Calculations on the reaction OH* + iPrOH → OiPr* + H2O (iPrOH = isopropanol) on amorphous Al2O3 film surface with an areal OH density of 7.2/nm² (cell footprint 1.11 nm², gas pressure set to 10 Pa) with transition-state theory on r2SCAN+rVV10 (remark: this method missed its lab check on sticking probabilities; one patch of a glass that a learned potential made; the slab has a lower form) yield a log10 of the site-normalised net rate (s⁻¹) at 150 °C, parallel reactions not considered of 1.5, a log10 of the site-normalised net rate (s⁻¹) at 250 °C, parallel reactions not considered of 1.6, a log10 of the site-normalised net rate (s⁻¹) at 350 °C, parallel reactions not considered of 1.2 and a log10 of the site-normalised net rate (s⁻¹) at 450 °C, parallel reactions not considered of 1.0.
Calculations on the reaction RuCp2 → C10H9Ru* + H* (by C-H scission, with the H going to the surface's N; RuCp2 = bis(cyclopentadienyl)ruthenium) at a full inhibitor layer of butylphosphonic acid (bound by BuPO3H2 → PC4H10O3* + ½ H2; 5.6 per nm²) on pristine TiN(100) (cell footprint 1.78 nm², gas pressure set to 10 Pa) with transition-state theory on r2SCAN+rVV10 (remark: not checked against measurements; a surface atom is drawn up, over an unknown barrier; from a constrained structure, not a true saddle; its electronic state is in doubt; the final products' energy is unknown; with estimated vibrations) yield a log10 of the site-normalised net rate (s⁻¹) at 150 °C, parallel reactions not considered of -168.7, a log10 of the site-normalised net rate (s⁻¹) at 250 °C, parallel reactions not considered of -136.4 and a log10 of the site-normalised net rate (s⁻¹) at 350 °C, parallel reactions not considered of -114.4.
Calculations on the reaction RuO4 → RuO3* + O* at a full inhibitor layer of benzotriazole (bound by benzotriazole → C6H5N3*; 1.9 per nm²) on clean ruthenium (0001) surface (cell footprint 1.57 nm², gas pressure set to 10 Pa) with transition-state theory on rev-vdW-DF2//r2SCAN+rVV10 (remark: not checked against measurements; from a constrained structure, not a true saddle; its electronic state is in doubt; with estimated vibrations) yield a log10 of the site-normalised net rate (s⁻¹) at 150 °C, parallel reactions not considered of 4.3, a log10 of the site-normalised net rate (s⁻¹) at 250 °C, parallel reactions not considered of 4.3 and a log10 of the site-normalised net rate (s⁻¹) at 350 °C, parallel reactions not considered of 4.2.
With transition-state theory on rev-vdW-DF2//r2SCAN+rVV10, we obtain for the reaction O-H* + Ru(EtCp)(dmpd) → O-Ru(EtCp)* + Hdmpd (Ru(EtCp)(dmpd) = (2,4-dimethylpentadienyl)(ethylcyclopentadienyl)ruthenium) at a full inhibitor layer of (dimethylamino)trimethylsilane (bound by SiMe3(NMe2) + H* → SiC3H9* + C2H7N; 0.7 per nm²) on methylated a-SiO2 representing SiOCH, with surface densities of 2.8 nm⁻² for Si-CH3 and 1.4 nm⁻² for OH (cell footprint 1.45 nm², gas pressure set to 10 Pa) (remark: not checked against measurements; from a constrained structure, not a true saddle; one patch of a glass that a learned potential made; the slab may have a lower form; the top may be a constrained point on the way into the layer; with estimated vibrations) a log10 of the site-normalised net rate (s⁻¹) at 150 °C, parallel reactions not considered of -16.9, a log10 of the site-normalised net rate (s⁻¹) at 250 °C, parallel reactions not considered of -13.2 and a log10 of the site-normalised net rate (s⁻¹) at 350 °C, parallel reactions not considered of -11.1.